Calculated properties

Ca$_3$WN$_4$ in Pnma, orthorhombic by HSE06 → computed E$_{gap}$ 3.5 eV
Sc4Ti2N3S3 in C2/c by HSE06 → computed E$_{gap}$ 0.0 eV
Sc4Ir2Si in R-3m by r²SCAN → computed E$_{gap}$ 0.0 eV
CdBr$_2$ (cadmium(II) bromide) in R-3m, rhombohedral by HSE06 → computed E$_{gap}$ 4.1 eV